1. Ga5Al3N8 (space group Cm), Cm order with 58% unlike pairs: PBE formation energy from the elements -0.82 eV atom⁻¹
2. K5Sr2As3 (space group I4/mmm): MACE-MPA-0 (machine-learned potential) formation energy from the elements -0.57 eV atom⁻¹
3. AgInW2O8 (silver indium tungstate) (space group I-4): LDA (remark: doubtful: it includes the strain energy of another functional's geometry) formation energy from the elements -1.97 eV atom⁻¹
4. delta′-NbN (space group P63/mmc), started as P63/mmc: PW91 (remark: doubtful: it includes the strain energy of another functional's geometry) formation energy from the elements -1.18 eV atom⁻¹ [measured: NbN (phase not stated): formation enthalpy = -235.1 kJ/mol (298 K)]
5. CdMnS2 (space group R3m): PBE (remark: not the ground state) formation energy from the elements -0.60 eV atom⁻¹
6. Dy3Co2Si2 (space group Pbcm): PBE formation energy from the elements -0.64 eV atom⁻¹
7. HfZrO4 (HZO) (space group R-3m): PBEsol formation energy from the elements -3.57 eV atom⁻¹
8. In2GaP2As (space group P3m1): MACE-MPA-0 (machine-learned potential) formation energy from the elements -0.25 eV atom⁻¹
9. Co6GeSi (space group P4/mmm): LDA (remark: doubtful: it includes the strain energy of another functional's geometry) formation energy from the elements -0.21 eV atom⁻¹
10. CdHgCl4 (space group P-4m2): PBE+D3(BJ) formation energy from the elements -0.87 eV atom⁻¹
11. tetragonal perovskite strontium stannate: PBEsol+D3(BJ) formation energy from the elements -2.43 eV atom⁻¹
12. In3Ga2AlP6 (space group P3m1): PBE formation energy from the elements -0.32 eV atom⁻¹
13. Al3B3N5Sb (space group Amm2): PET-OMAD-S (machine-learned potential) formation energy from the elements -0.38 eV atom⁻¹
14. MnTe (manganese telluride) (space group Fm-3m): PBEsol (remark: not the ground state) formation energy from the elements 0.06 eV atom⁻¹ [measured: MnTe (P63/mmc): formation enthalpy = -108.7 kJ/mol (298 K)]
15. HfZrRe2Si2 (space group Pm): r2SCAN (remark: doubtful: it includes the strain energy of another functional's geometry) formation energy from the elements -0.85 eV atom⁻¹
16. α-quartz GeO2 (space group P3121): r2SCAN (remark: doubtful: it includes the strain energy of another functional's geometry) formation energy from the elements -1.73 eV atom⁻¹ [measured: formation enthalpy = -131.7 kcal/mol, or -1.904 eV/atom (quartz type)]
17. Na3In2Cl5 (space group C2/m): r2SCAN (remark: doubtful: it includes the strain energy of another functional's geometry) formation energy from the elements -1.59 eV atom⁻¹
18. Cu2SnGeO4 (space group Cm): rev-vdW-DF2 formation energy from the elements -0.90 eV atom⁻¹
19. TiZr2Ta5Si4 (space group Cmm2): PBEsol formation energy from the elements -0.67 eV atom⁻¹
20. Fe3Co (space group Imm2): WC (remark: doubtful) formation energy from the elements 0.09 eV atom⁻¹
21. V6SiAs (space group Pm-3): SCAN (remark: doubtful: it includes the strain energy of another functional's geometry) formation energy from the elements -0.52 eV atom⁻¹
22. YSi2TaO8 (space group I-4m2): LDA formation energy from the elements -3.39 eV atom⁻¹
23. tetragonal NiZn: MS2 formation energy from the elements -0.24 eV atom⁻¹
24. TiAgCoAl (space group Pmmm): PBEsol formation energy from the elements -0.15 eV atom⁻¹
25. Mo2SeTe3 (space group P3m1): PBE+D3(BJ) formation energy from the elements -0.35 eV atom⁻¹
26. PdNi6Cu2Sn3 (space group P-3m1): PBEsol formation energy from the elements -0.20 eV atom⁻¹
27. SiSeBr2 (space group C2/m): PET-OMat-S (machine-learned potential) (remark: doubtful: it includes the strain energy of another functional's geometry) formation energy from the elements -0.14 eV atom⁻¹
28. BaZrSi2 (space group Amm2): MACE-MPA-0 (machine-learned potential) formation energy from the elements -0.38 eV atom⁻¹
29. BAl2AsSb2 (space group Cm): PBEsol formation energy from the elements 0.03 eV atom⁻¹
30. Ta4SnSe10 (space group R3m): PBE+D3(BJ) formation energy from the elements -0.64 eV atom⁻¹
31. Li4TiCO6 (space group C2): PBEsol formation energy from the elements -2.23 eV atom⁻¹
32. MoRe3 (space group I4/mmm): PBEsol formation energy from the elements 0.13 eV atom⁻¹